Computed values

When Pb2MgI6 (C2/m, no. 12) (+3% uniaxial deformation along [010], cell otherwise fixed) is calculated with HSE06+D3(BJ), the calculated Eg (direct) is 3.292 eV, the E_strain is 3.613 meV atom⁻¹ and the uniaxial stress (tension positive) is 0.983 GPa.
We ran HSE06 on Cd3BeS2Te2 (Cm, no. 8) and found that its calculated Eg (direct) is 1.627 eV.
When NaCsSe (P4/nmm, no. 129) (in the RbNaSe lattice) is calculated with r2SCAN, the calculated Eg (direct) is 3.057 eV.
When AlSiS (R-3m) is calculated with HSEsol, the calculated Eg (direct) is 2.087 eV.
We ran HSE06 on InAl3N4 (R3m) (+2.4% biaxial strain in the (0001) plane) and found that its calculated Eg (direct) is 2.538 eV.
We ran HSE06+D3(BJ) on H2SeCl (P1) (at 4 GPa) and found that its calculated Eg (direct) is 3.666 eV.
When SrO (P4_2/mnm, no. 136) (in the BaO lattice) is calculated with HSE06, the calculated Eg (direct) is 3.273 eV. When unstrained SrO (NaCl structure, Fm-3m) is measured, the smallest direct gap is 5.79 eV (2 K, at X).
We ran sX-LDA on RhAcH6 (R-3m, no. 166) (-1% (0001) biaxial strain) and found that its calculated Eg (direct) is 2.835 eV, its E_strain is 1.135 meV atom⁻¹ and its average in-plane stress (tensile positive) is -1.654 GPa.
When CsAgF2 (R-3m) (on the lattice of RbAgF2) is calculated with DD-r2SCANH+SOC, the calculated Eg (direct) is 7.710 eV.
When NbRb3SeTe3 (R3m, no. 160) (+2.4% (0001) biaxial strain) is calculated with B1WC, the calculated Eg (direct) is 2.127 eV.
We ran r2SCAN on MgGeP2O8 (C2/m, no. 12) (uniaxial strain ε = -1% along [001]) and found that its calculated Eg (direct) is 4.415 eV.
When AlInBeTeSe3 (P1, no. 1) (pressure: 1.5 GPa) is calculated with HSE06, the calculated Eg (direct) is 2.206 eV.
When SnCa3S4 (P4/mmm, no. 123) (pressure: 6 GPa) is calculated with vdW-DF, the calculated Eg (direct) is 0.559 eV.
We ran r2SCANh on SnMgP2 (I-42d, no. 122) and found that its calculated Eg (direct) is 2.249 eV.
When CsAsS2 (R-3m, no. 166) is calculated with PBEsol, the calculated Eg (direct) is 1.509 eV.
When SnTi2ZrS8 (P2/m, no. 10) (+1.5% (001) biaxial strain) is calculated with mBEEF, the calculated Eg (direct) is 0.724 eV.
We ran PBEsol on RbPBr6 (C2/m, no. 12) and found that its calculated Eg (direct) is 0.354 eV.
When Sr2NBr (R3m, no. 160) is calculated with v2-sregTM, the calculated Eg (direct) is 2.079 eV.
When RhMnTiGe (F-43m, no. 216) (+1.6% (001) biaxial strain, out-of-plane dimension fixed) is calculated with HSE06, the calculated Eg (direct) is 1.423 eV, the E_strain is 10.67 meV atom⁻¹ and the average in-plane stress (tensile positive) is 7.891 GPa.
When Sn3Pb2BeTe6 (C2/m, no. 12) is calculated with HSE12s+SOC (remark: doubtful: the gap is so narrow that the bands may be crossed or inverted), the calculated Eg (direct) is 0.258 eV.
We ran HSE06 on Ga2Ru (Fddd, no. 70) (pressure: 3 GPa) and found that its calculated Eg (direct) is 1.547 eV.
We ran HSE12s on Al2AsBi (I-42d, no. 122) (in the Ga2AsBi lattice) and found that its calculated Eg (direct) is 1.425 eV.
We ran HSE06 on MgScNO (P4/mmm) (-2.4% uniaxial strain along [001]) and found that its calculated Eg (direct) is 1.997 eV.
We ran HSE06 on AlCuTe2 (I-42d, no. 122) (pressure: 0.5 GPa) and found that its calculated Eg (direct) is 2.271 eV. In experiments on AlCuTe2 (chalcopyrite, I-42d) at ambient pressure, the band gap is 2.06 eV (300 K).